DD-RSH-CAM predicts that a Ru atom occupying an Al lattice site (Ru_{Al}) in ordered In0.5Al0.5P (P-4m2) has a r_min(Ru–P), charge state q = +1 of 2.27 angstrom, a displacement of Ru from the lattice site in charge state +1 of 0.00 angstrom, a r_min(Ru–P), charge state q = 0 of 2.30 angstrom, a displacement of Ru from the lattice site in charge state 0 of 0.13 angstrom, a r_min(Ru–P), charge state q = -1 of 2.34 angstrom and a displacement of Ru from the lattice site in charge state -1 of 0.01 angstrom.
harmonic transition-state theory on rev-vdW-DF2 gives WOF4* → WOF3* + F* on I-precovered, Si-terminated tetragonal WSi2(112) (5.6 I/nm²) (slab cell with a surface area of 1.24 nm²) (remark: this method missed its lab check on clean surfaces' barriers; the layer has a lower arrangement that the search missed; the surface itself rearranges; the layer rearranges into a higher form than its reference, and a lower one may exist; may include a further rebuilding of the surface; may be too fast, as any rise to the separated fragments isn't counted) a log10 of the reactive sticking coefficient at 300 °C, neglecting site blocking by the layer of -10.5.
r²SCAN ΔSCF on HSE06 geometries gives a Ge atom (bonded to 1 O at 1.79 Å and 3 Ge at 2.47 to 2.51 Å; 1.5 Å from the defect's centre; 0.9 Å into the amorphous GeO2 from the interface) at an O vacancy (charge 0; 1.5 Å into the amorphous GeO2 from the interface) in a stack of GeO2-covered Ge(001) (remark: atoms' shifts narrowly missed their lab check; one small model of the interface) a Ge 2p core-level shift (CLS) referenced to the same atom in the defect-free cell of -0.16 eV.
HSE06 predicts that an O vacancy near the interface of HfO2/SiO2 on Si(001) (model 2) (second SiO2/HfO2 interface (3), 1.0 Å into the amorphous SiO2, at a site bonded to 2 Si) (remark: one site in one model; one charge is only metastable; not converged with the cell's size; this method missed its lab check) has a (+2/0) charge transition level above the Si VBM of -0.15 eV, a (+2/0) charge transition level below the CBM of Si of 1.28 eV, a defect level (+2/0) above E_V of a-HfO2 of 2.59 eV, a trap depth below the conduction band of amorphous HfO2, +2/0 transition of 2.96 eV, a defect level (+2/0) above E_V of a-SiO2 of 3.45 eV and a trap depth below the conduction band of amorphous SiO2, +2/0 transition of 4.02 eV.
rev-vdW-DF2 gives the elementary step *WO2Cl2 + *AlH2 → *AlH2Cl + *WO2Cl on the W(110) surface (remark: this method puts whole depositions too far uphill; a pose with a barely broken bond is lower) a Δ_rE for separately adsorbed species of -0.69 eV.
r²SCAN gives S on C's site next to a vacancy of Si in 4H-SiC (P63mc) (4H polytype, charge -1, C1 but nearly Cs symmetry, atom: the defect's S, with 3 Si as neighbours) an on-site force constant along the stiffest axis (all other atoms fixed) of 19.1 eV/Å², an on-site IFC (intermediate axis, other atoms fixed) of 18.4 eV/Å² and a smallest eigenvalue of the on-site force-constant matrix with all other atoms held fixed of 11.2 eV/Å².
r²SCAN+rVV10 on r²SCAN geometries predicts that the recoil ejection of O from the surface of uncovered amorphous HfO2 surface (O atom 1.21 Å below the topmost atom, with 3 O-Hf bonds to the surface, recoil along the outward surface normal, 1.19 nm² cell, 0 K) (remark: not checked against measurements; a learned potential made the glass) has an energy to remove a neutral O atom to infinity without relaxation of 9.73 eV.
HSE06 predicts that a complex of a vacancy on the O sublattice and a Ta atom occupying a Hf lattice site (V_{O}–Ta_{Hf}) in ordered Hf0.5Zr0.5O2 (Pc) (polar orthorhombic phase, Hf and Zr in alternate (001) planes, charge -2, spin 1/2, on the O site with 1 Hf and 2 Zr at a mean 2.11 Å, about C1 symmetry, nucleus: Ta with 5 O at 2.04 to 2.38 Å and 1 Zr at 2.83 Å, part of the defect and with the most spin) has a net spin within the atom's Voronoi cell of 0.623 electrons, a local s-channel spin population (PAW-sphere projection) of 0.119 electrons, a N_d↑ − N_d↓ in the atom's PAW sphere of 0.543 electrons and a N_f↑ − N_f↓ in the atom's PAW sphere of 0.002 electrons.
r²SCAN+rVV10 predicts that the clean (100) surface of cubic TaN after uptake of 2.6 H atoms/nm² (0.77 nm² slab cell) (remark: r2SCAN+rVV10's magnetism here may be an artefact; the starting surface has a lower form) has an electron work function of 4.05 eV and a ΔΦ relative to the unmodified surface of 0.93 eV.
HISS predicts that carbon interstitial near the interface of nitrided SiO2 on polar 4H-SiC surfaces (2.2 Å into the amorphous SiO2 from interface 2, the C face, (000-1), of 4H-SiC against nitrided SiO2, bonded to 1 O + 1 Si at charge +2, bonded to 1 O + 2 Si at charge -2) (remark: one site in one model; includes a wider rearrangement of the stack; its rebonding leaves an atom further out short of a bond; the defect moves or rebonds away from this site; not converged with the cell's size; the same calculation in HSE06 missed its lab check) has an effective correlation energy U_eff at charge state 0 of 3.01 eV and an effective correlation energy U_eff at charge state -1 of -0.03 eV.
HSE06 on r²SCAN geometries gives an In atom (bonded to 6 O; 3.20 Å from the defect) at interstitial H (charge +1; as a hydroxyl; nearest metals Zn at 2.4 Å, Zn at 2.5 Å, Zn at 2.7 Å, Zn at 2.8 Å and Ga at 3.1 Å) in amorphous In-Ga-Zn oxide (In:Ga:Zn = 3:1:2) (remark: such values missed their lab check, which had only other elements; a learned potential made the glass) a quadrupole coupling constant C_Q of ¹¹⁵In of -71 MHz.
harmonic transition-state theory on optB88-vdW//rev-vdW-DF2 gives the reaction SiH2F2* → SiHF2* + H* on Si-terminated ZrSi2(021) (axes c < a < b) (remark: the same calculation in rev-vdW-DF2 missed its lab check on barriers; DFT didn't follow the whole path) a log10 of the forward rate constant in s⁻¹ at 200 °C of 9.6, a log10 of the forward rate constant in s⁻¹ at 300 °C of 10.0, a log10 of the forward rate constant in s⁻¹ at 400 °C of 10.3, a log10 k_b (s⁻¹ per site, unit coverages) at 300 °C of 1.3 and a reactive sticking coefficient at 300 °C (log10) of -3.1.
r²SCAN-D4//ωB97X-D3(BJ) gives the gas-phase protolysis Si(CH3)3(N(CH3)2) + CH3C(O)OH → Si(CH3)3(OC(CH3)(O)) + HN(CH3)2 (remark: the same calculation in ωB97M-V missed its lab check on activation energies) an enthalpy of activation at 298 K (singlet pathway, from separated reactants) of 5.0 kJ mol⁻¹.
DD-PBE0 on HSE06 geometries predicts that interstitial Co in α-Al2O3 (R-3c) (charge +1, spin 1, about S6 symmetry, nucleus: Co with 6 O at 2.05 Å and 2 Al at 2.18 Å, part of the defect and with the most spin) (remark: transition-metal guests' couplings missed their lab check; the orbital term is left out, and may be large) has a one-third of the trace of the ⁵⁹Co hyperfine tensor of -198 MHz and an axial part (A_∥ − A_iso)/2 of the ⁵⁹Co hyperfine coupling of -22.9 MHz.
PBEsol on HSE06 geometries gives a complex of a N atom occupying an O lattice site and a Cl atom occupying an O lattice site (N_{O}–Cl_{O}) in monoclinic ZrO2 (P21/c) (charge -1, spin 1/2, on the O site with 4 Zr at a mean 2.21 Å and the O site with 3 Zr at a mean 2.09 Å, about C1 symmetry, nucleus: Zr with 7 O at 2.06 to 2.28 Å, 3.11 Å from the atom with the most spin) (remark: not checked against measurements) an e²qQ/h (⁹¹Zr) of -7.94 MHz.
HSE06 gives a complex of a Si atom occupying a B lattice site and a C atom occupying a N lattice site (Si_{B}–C_{N}) in h-BN (at the measured lattice, charge +1, spin 1/2, about Cs symmetry, nucleus: N with 3 B at 1.43 to 1.46 Å, 2.47 Å from the atom with the most spin, mean of 2 alike) a p-projected spin magnetization within the atom's PAW sphere of 0.024 electrons.
r²SCAN+rVV10 predicts that the reaction Si-O + HCl → Si-Cl + H-O of one molecule with one Si-O bond in amorphous MgSiO3 (at one 1.62 Å bond picked as typical, with the attacked Si bonded to 4 O, and the leaving O to 1 Si and 2 Mg at angles of 97° and 129° to the bond) (remark: a learned potential made the glass; the molecule splits at another bond first) has a calculated cell bandgap at the Γ point after the reaction of 4.51 eV.
LAK ΔSCF on r²SCAN geometries predicts that an In atom (with a share of the trapped electrons; neighbours O at 2.10, 2.12 and 2.21 Å; nearest metal In at 2.85 Å; 2.49 Å from the defect) at interstitial H (charge -1; as a hydroxyl; nearest metals Zn at 2.4 Å, In at 2.5 Å, Zn at 2.6 Å, In at 2.8 Å and In at 3.1 Å) in amorphous In-Zn-O with In:Zn = 2:1 (remark: not checked against measurements; a learned potential made the glass; metals trap two of the electrons, and in HSE06 such forms are almost never as stable as charge +1; includes a lasting rearrangement of the glass; without the cell's charged background, about 0.2 eV higher per unit of positive charge) has a ΔBE(In 3d) relative to the In mean in the defect-free film of -0.01 eV.
G0W0@ωB97X-D3(BJ)//ωB97X-D3(BJ) predicts that gaseous PtHMe(cod) (name: (1,5-cyclooctadiene)hydrido(methyl)platinum) (remark: not checked against measurements) has a binding energy of occupied level 13 counted down from the HOMO, degenerate levels counted once of 15.2 eV, a binding energy of occupied level 14 counted down from the HOMO, degenerate levels counted once of 15.9 eV, a binding energy of occupied level 15 counted down from the HOMO, degenerate levels counted once of 16.9 eV, a binding energy of occupied level 16 counted down from the HOMO, degenerate levels counted once of 17.7 eV, a binding energy of occupied level 17 counted down from the HOMO, degenerate levels counted once of 18.5 eV and a binding energy of occupied level 18 counted down from the HOMO, degenerate levels counted once of 20.0 eV.
r²SCAN ΔSCF on r²SCAN+rVV10 geometries gives a surface N atom (bonded to 3 Ga, and to Al of the adsorbate; level with the adsorbate-free surface's top heavy atom; one of 2 alike) beside reacted AlCl3 (split into AlCl2 (on Ga and N) and Cl (on Ga)) on clean GaN(10-10) slab (θ = 1.01 nm⁻²) (remark: its lab check passed, but had no case like this; other products may be lower) a N 1s binding energy (referenced to the vacuum level of the adsorbate-free surface, calibrated to one measured line) of 401.71 eV, a N 1s binding energy shift relative to the substrate peak of -0.08 eV, an initial-state component of the N 1s binding energy shift with respect to the substrate line of -0.35 eV and a ΔBE_final(N 1s) vs. substrate peak of 0.27 eV.
rev-vdW-DF2 gives Pt(MeCp)Me3 on bare Cu(100) (associative (non-dissociative) adsorption at 0.99 nm⁻²) (remark: the same calculation in r2SCAN+rVV10 missed its lab check; partly dissociated, with a bond stretched by over 18%) a binding energy to the surface (negative if bound) of -1.04 eV.
harmonic transition-state theory on RPBE//rev-vdW-DF2 predicts that the reaction SiIN(CH3)2* → N(CH3)2* + SiI* on Si-terminated HfSi(210) (axes b < c < a) has a log10 of the forward rate constant in s⁻¹ at 200 °C of 5.7, a log10 of the forward rate constant in s⁻¹ at 300 °C of 7.1, a log10 of the forward rate constant in s⁻¹ at 400 °C of 8.1 and a log10 k_b (s⁻¹ per site, unit coverages) at 300 °C of 7.6.
r²SCAN ΔSCF predicts that an O atom (neighbours Zn at 1.89 Å (which has 4 O), Zn at 1.92 Å (4 O), Zn at 2.00 Å (4 O), Zn at 2.13 Å (3 O); 3.31 Å from the defect) at an O vacancy (charge 0; the missing O was bonded to 1 Ga and 2 Zn; nearest metals Zn at 1.6 Å, Zn at 1.6 Å, Ga at 1.6 Å, Zn at 3.3 Å and Zn at 3.4 Å) in amorphous Ga-Zn-O with Ga:Zn = 1:2 (remark: not checked against measurements; a learned potential made the glass) has a ΔBE(O 1s) relative to the O mean in the defect-free film of -0.16 eV.
optB88-vdW//rev-vdW-DF2 gives the Ir(100) surface with an ethylcyclopentadienyl adlayer (slab cell with a surface area of 1.86 nm²) (remark: not checked against measurements) a mean formation energy per adsorbate at 0.5 per nm², against CH4(g) and H2(g) of 3.96 eV, a mean formation energy per adsorbate at 1.1 per nm², against CH4(g) and H2(g) of 4.01 eV, a mean formation energy per adsorbate at 1.6 per nm², against CH4(g) and H2(g) of 4.03 eV, a mean formation energy per adsorbate at 2.1 per nm², against CH4(g) and H2(g) of 4.06 eV and a mean formation energy per adsorbate at 2.7 per nm², against CH4(g) and H2(g) of 4.17 eV.
one-shot HSE06 on r²SCAN+rVV10 orbitals and geometries predicts that a free-standing (101) film of 6 cation layers cut from anatase (I41/amd) TiO2 (2×1 cell, bare, doped with 1 La for Ti and 1 interstitial H per 39 Å² cell, dopants in the outermost cation layer) (remark: not checked against measurements) has a solution energy (taking up hexagonal La2O3 and H2O and giving off rutile TiO2) of 0.003 eV per La.
HSE06 gives a Zr atom occupying a La lattice site (Zr_{La}) in hexagonal La2O3 (charge 0, spin 1/2, about Cs symmetry, nucleus: La with 7 O at 2.32 to 2.79 Å, 3.72 Å from the atom with the most spin) (remark: hardly checked against measurements for such a metal; this charge is never the stable one; the isotropic part lacks core polarization) a principal ¹³⁹La hyperfine coupling of smallest magnitude of 46.1 MHz, a ¹³⁹La A-tensor principal component (intermediate in magnitude) of 48.4 MHz and an eigenvalue of the ¹³⁹La hyperfine interaction tensor with the largest absolute value of 49.3 MHz.
rev-vdW-DF2 gives the reaction Ni(CH3N(CH2)CH2CH(CH3)O)(dmap)* → Ni(dmap)* + CH3N(CH2)CH2CH(CH3)O* on Ni(111) (dmap: 1-dimethylamino-2-propoxide) (remark: this method missed its lab check; the barrier may be too low, as DFT didn't follow the whole path) an activation barrier relative to the adsorbed reactant of 0.74 eV.
ωB97M-V/SMD//B3LYP-D4 gives the first transition state in the aqueous cleavage of the Ge-Ge bond of Ge(OH)3-GeH3 (a cluster model of germanium) by acid hydrolysis with H3O⁺ (3 further explicit waters, etchant at 1 mol/L, associative path; at this point: Ge-O forms and H transfer) a Ge–Ge(leaving group) Wiberg bond index of 0.91, a q_IAO(central Ge) of 1.32 e, a partial charge on the leaving germanium from intrinsic atomic orbital analysis of 0.33 e and a Ge-O Wiberg bond order (forming bond) of 0.13.
r²SCAN+rVV10 predicts that the reaction O-GaEt2* + H2O2 → O-GaEt(OEt)* + H2O (oxidant's insertion; following O-H* + GaEt3 → O-GaEt2* + C2H6; the grafted Ga is bonded to one O and one OH of the surface) on hydroxylated β-Ga2O3(010) with a terminal-OH coverage of 5.8 per nm² and a bridging-OH coverage of 5.8 per nm² (in-plane supercell area 1.37 nm²) (remark: not checked against measurements) has a precursor-state adsorption energy before reaction (negative = bound) of -1.21 eV, a reaction energy from separated reactants to separated products of -4.34 eV, an E(separated products, best site found) − E(separated reactants) of -4.46 eV, an E_rxn with the gaseous product still adsorbed, relative to the separated reactants of -4.98 eV and an E_des (product) of 0.63 eV.
r²SCAN+rVV10 on rescaled rev-vdW-DF2 geometries gives S incorporated interstitially just under the mixed Ni–Si termination of NiSi(010) (with b < a < c, S loading of 1.7 atoms/nm², energetically preferred site down to 2.15 Å beneath the surface) (remark: the same calculation in rev-vdW-DF2 missed its lab check on pure metals; metastable, as a structure with a displaced host atom lies over 1 eV lower) an absorption energy (μ_S = E(H2S) − E(H2), gas-phase references, exothermic negative) of 2.58 eV and a ΔE vs. S(ads) of 4.60 eV.
rev-vdW-DF2 gives an ordered monolayer of the phosphonic acid C12H27O3P (R-PO(OH)2 → RPO3* + H2, R = dodecyl) on bare Al(111) (3.63 molecules per nm², 1 per cell) (remark: not checked against measurements; a thicker slab binds a little more weakly) an energy change per molecule on reaction of the gas with the uncoated surface (negative if energy is released) of -4.12 eV and a reaction energy per unit area relative to the uncoated surface and gas-phase molecules (negative = favorable) of -14.9 eV/nm².
one-shot HSE06 on r²SCAN+rVV10 orbitals and geometries gives a substrate-free Hf0.5Zr0.5O2 film 6 cation layers thick, cut parallel to the (101) plane of the tetragonal P42/nmc crystal (indexed on a 3.6 × 3.6 × 5.2 Å cell, Hf and Zr in alternate planes, bare, 2 In for Hf and 1 O vacancy per 45 Å² cell, dopants in the outermost cation layer) (remark: the same calculation in r2SCAN+rVV10 missed its lab check; includes the doped film's leaving its phase; the doped film is only metastable with the dopants in the middle; includes a rearrangement of a face with the dopants in the middle) a segregation energy per In atom from the film center, negative if favored of -0.988 eV per In.